Calculated properties

We ran r²SCAN+D3(BJ)-ATM on MgZr2In3 (P4/mmm) and found that its density of electronic states g(E) within roughly 0.4 eV on either side of the Fermi level is 0.495 states/eV per atom. When rhombohedral LaCuO3 is calculated with rMGGAC, the density of electronic states g(E) within roughly 0.4 eV on either side of the Fermi level is 0.243 states/eV per atom. We ran r²SCAN+D3(BJ) on SbP3 (P1, triclinic) and found that its density of electronic states g(E) within roughly 0.4 eV on either side of the Fermi level is 0.084 states/eV per atom and its frequency of the highest optical mode at Γ in the computed cell is 445.8 1/cm. When VNi (P2/m, monoclinic) (on the lattice of VRh) is calculated with DFT (LDA), the density of electronic states g(E) within roughly 0.4 eV on either side of the Fermi level is 1.405 states/eV per atom. When VPd (P2/m) is calculated with vdW-DF3-opt1 (remark: doubtful: the cells may differ in a second way, such as a distortion that only some of them made, so their differences needn't come from the stated change), the density of electronic states g(E) within roughly 0.4 eV on either side of the Fermi level is 1.015 states/eV per atom. When Ba2Pd2Si3Ge3 (C2) is calculated with HISS, the density of electronic states g(E) within roughly 0.4 eV on either side of the Fermi level is 0.284 states/eV per atom and the formation energy referenced to the I4mm phases of BaPdSi3 and BaPdGe3 is 8.392 meV atom⁻¹. We ran mBEEF on PtNiSi (P4/nmm, tetragonal) and found that its density of electronic states g(E) within roughly 0.4 eV on either side of the Fermi level is 0.160 states/eV per atom. When ZrVC (I-42d, tetragonal) is calculated with DFT-PBEsol, the density of electronic states g(E) within roughly 0.4 eV on either side of the Fermi level is 0.632 states/eV per atom. When LuScIn4S8 (C2/m) is calculated with HISS, the density of electronic states g(E) within roughly 0.4 eV on either side of the Fermi level is 0.316 states/eV per atom. We ran r²SCAN+D3(BJ) on TiTe3 (P2_1/m, monoclinic) and found that its density of electronic states g(E) within roughly 0.4 eV on either side of the Fermi level is 0.334 states/eV per atom and its frequency of the highest optical mode at Γ in the computed cell is 259.3 1/cm. When LuRu2GeSi (Fmm2, orthorhombic) is calculated with DFT-PBEsol, the density of electronic states g(E) within roughly 0.4 eV on either side of the Fermi level is 0.503 states/eV per atom and the frequency of the highest optical mode at Γ in the computed cell is 406.1 1/cm. As measured, MnCo2Sn (L2_1, Fm-3m) has an ordered moment of 4 μB (for Mn). We ran DFT (LDA) on MnCo2Sn (P4/mmm, tetragonal) and found that its density of electronic states g(E) within roughly 0.4 eV on either side of the Fermi level is 0.612 states/eV per atom, its spin polarization near the Fermi level is 27.89 % and its maximum local spin moment is 3.090 Bohr magnetons. When Pd4Cu2InSn (Cmmm) is calculated with DFT-r2SCAN, the density of electronic states g(E) within roughly 0.4 eV on either side of the Fermi level is 0.312 states/eV per atom, the frequency of the highest optical mode at Γ in the computed cell is 211.1 1/cm and the formation energy referenced to the I4/mmm phases of Pd2CuIn and Pd2CuSn is -4.348 meV atom⁻¹. When TiTa3V2N6 (R32, rhombohedral) is calculated with optB86b-vdW, the density of electronic states g(E) within roughly 0.4 eV on either side of the Fermi level is 0.361 states/eV per atom. We ran AM05 on Ti3W2Si2C7 (R3m, rhombohedral) and found that its density of electronic states g(E) within roughly 0.4 eV on either side of the Fermi level is 0.275 states/eV per atom. We ran BEEF-vdW on YLuZnIn (I-4m2, tetragonal) and found that its density of electronic states g(E) within roughly 0.4 eV on either side of the Fermi level is 0.677 states/eV per atom and its formation energy referenced to the Fm-3m phases of Y2ZnIn and Lu2ZnIn is 0.486 meV atom⁻¹.